Computed values

Cd0.25Mg0.75S0.8125Se0.1875/GaP0.6875Sb0.3125 on Ge(110) by HSE06 + spin-orbit coupling => valence-band edge of Cd0.25Mg0.75S0.8125Se0.1875 above that of GaP0.6875Sb0.3125 -2.15 eV, calculated bandgap of Cd0.25Mg0.75S0.8125Se0.1875 3.46 eV
SrGeO3/NaSbO3 on LaAlO3(001) by a dielectric-dependent hybrid + spin-orbit coupling => valence-band edge of SrGeO3 above that of NaSbO3 1.02 eV, calculated bandgap of SrGeO3 2.62 eV, calculated bandgap of NaSbO3 4.08 eV
junction between β-(In0.125Ga0.875)2O3 and β-Al0.75In0.5Ga0.75O3, pseudomorphic on β-(In0.125Ga0.875)2O3(−201) by a dielectric-dependent hybrid + spin-orbit coupling (remark: this method failed a lab check: barrier for holes) => valence-band edge of β-(In0.125Ga0.875)2O3 above that of β-Al0.75In0.5Ga0.75O3 -0.114 eV
junction between Ba0.5Pb0.5Hf0.25Sn0.75O3 and LaScO3, pseudomorphic on Ba0.5Pb0.5Hf0.25Sn0.75O3(001) by a dielectric-dependent hybrid + spin-orbit coupling => valence-band edge of Ba0.5Pb0.5Hf0.25Sn0.75O3 above that of LaScO3 0.0189 eV, calculated bandgap of Ba0.5Pb0.5Hf0.25Sn0.75O3 4.25 eV, calculated bandgap of LaScO3 6.08 eV
junction between β-(Al0.125Ga0.875)2O3 and β-Al1.25In0.25Ga0.5O3, pseudomorphic on β-Al0.5Ga1.5O3(001) by a dielectric-dependent hybrid + spin-orbit coupling (remark: this method failed a lab check: barrier for holes) => valence-band edge of β-(Al0.125Ga0.875)2O3 above that of β-Al1.25In0.25Ga0.5O3 0.180 eV
junction between MgSe and InAlP (In fraction 0.625), pseudomorphic on AlAs0.625Sb0.375(110) by HSE06 + spin-orbit coupling => valence-band edge of MgSe above that of In0.625Al0.375P -1.35 eV, calculated bandgap of MgSe 3.54 eV, calculated bandgap of In0.625Al0.375P 1.88 eV
junction between K0.5Na0.5NbO3 and AgTa0.25Nb0.75O3, pseudomorphic on K0.5Na0.5NbO3(001) by a dielectric-dependent hybrid + spin-orbit coupling => valence-band edge of K0.5Na0.5NbO3 above that of AgTa0.25Nb0.75O3 -0.649 eV, calculated bandgap of K0.5Na0.5NbO3 3.07 eV, calculated bandgap of AgTa0.25Nb0.75O3 2.44 eV
β-Al0.25Ga1.75O3/β-Al1.5Ga0.5O3 on β-AlGaO3(010) by a dielectric-dependent hybrid + spin-orbit coupling (remark: this method failed a lab check: barrier for holes) => valence-band edge of β-Al0.25Ga1.75O3 above that of β-Al1.5Ga0.5O3 0.173 eV